{"formula": "wurtzite GaN", "sg": "P6_3mc, No. 186", "case": "pair made of a S-for-N substitution and a Mn-for-Ga substitution (S(N)–Mn(Ga)), charge 0, spin 5/2, about Cs symmetry, nucleus: Ga with 4 N at 1.90 to 1.96 Å, 3.22 Å from the atom with the most spin, mean of 2 alike", "xc": "PBEsol on HSE06 geometries", "e²qQ/h for ⁶⁹Ga [MHz]": -11.0, "N↑ − N↓ in the atom's Voronoi cell [electrons]": 0.015}
{"formula": "monoclinic Ga2O3", "case": "Te-for-O substitution (Te(O)), charge +1, spin 1/2, on the O site with 3 Ga at a mean 1.91 Å, about Cs symmetry, nucleus: Ga with 3 O at 1.82 to 1.83 Å and 1 Te at 2.51 Å, 2.51 Å from the atom with the most spin", "xc": "r2SCAN on HSE06 geometries", "remark": "this charge is never the stable one", "e²qQ/h for ⁶⁹Ga [MHz]": 46.4, "N↑ − N↓ in the atom's Voronoi cell [electrons]": 0.001}